Computed values

Task: estimate the r2SCAN+rVV10 result for the reaction [C2H5S2]* + HfCl4 → Cl* + [C2H5S2]HfCl3 at a full inhibitor layer of 1,2-ethanedithiol (bound by ethanedithiol + OH* → C2H5S2* + H2O; 3.3 per nm²) on amorphous HfO2 with 6.7 OH per 100 Å² of surface (cell footprint 1.19 nm²) (remark: an unconfirmed saddle; one patch of a glass that a learned potential made).
Answer: TS Hf···S distance, shorter reacting contact 2.76 angstrom, reacting Hf-S distance at the transition state (longer of two) 3.57 angstrom, TS Cl···Hf distance, shorter reacting contact 2.52 angstrom and reacting Cl-Hf distance at the transition state (longer of two) 3.37 angstrom

Q: What does optB88-vdW//r2SCAN+rVV10 give for the reaction RuCpEt(CO)2 → Ru(C5H5)Et(CO)* + CO* (RuCpEt(CO)2 = dicarbonyl(cyclopentadienyl)(ethyl)ruthenium) at a full inhibitor layer of bis(dimethylamino)dimethylsilane (bound by SiMe2(NMe2)2 → SiC4H12N* + C2H6N*; 1.1 per nm²) on clean TiN(100) (cell footprint 1.78 nm²) (remark: not checked against measurements; from a constrained structure, not a true saddle; its electronic state is in doubt)?
A: The activation barrier from the adsorbed state is 1.36 eV.

Task: estimate the optB88-vdW//r2SCAN+rVV10 result for the reaction Hf(NMe2)4 → C8H23HfN4* + H* (by C-H scission; Hf(NMe2)4 = tetrakis(dimethylamido)hafnium) at a full inhibitor layer of 1,3-diisopropylimidazol-2-ylidene (bound by IiPr → C9H15N2* + ½ H2; 1.9 per nm²), less one molecule per cell, on clean (0001) surface of ruthenium (cell footprint 1.57 nm²) (remark: not checked against measurements).
Answer: reaction energy with the products still adsorbed, referenced to the separated reactants -1.54 eV

Q: What does transition-state theory on HSE06-D3(BJ)//r2SCAN+rVV10 give for the reaction O-H* + Ru(EtCp)(dmpd) → O-Ru(EtCp)* + Hdmpd (Ru(EtCp)(dmpd) = (2,4-dimethylpentadienyl)(ethylcyclopentadienyl)ruthenium) at a full inhibitor layer of butylphosphonic acid (bound by BuPO3H2 + OH* → PC4H10O3* + H2O; 0.7 per nm²) on methylated amorphous SiO2 (a model of SiOCH), with 2.8 Si-CH3 and 1.4 OH per nm² (1.45 nm² cell, gas at 10 Pa) (remark: not checked against measurements; from a constrained structure, not a true saddle; one patch of a glass that a learned potential made; the slab may have a lower form; the top may be a constrained point on the way into the layer; with estimated vibrations)?
A: The log10 of the net rate per site in s⁻¹ at 150 °C, ignoring competing reactions is -17.1, the log10 of the net rate per site in s⁻¹ at 250 °C, ignoring competing reactions is -14.0 and the log10 of the net rate per site in s⁻¹ at 350 °C, ignoring competing reactions is -12.0.